Computed values

SrMn2As2 (space group P-3m1), +0.8% biaxial strain in the (0001) plane by DFT (PBE) (remark: doubtful) => electronic density of states near the Fermi level (within about 0.2 eV) 0.205 states/eV per atom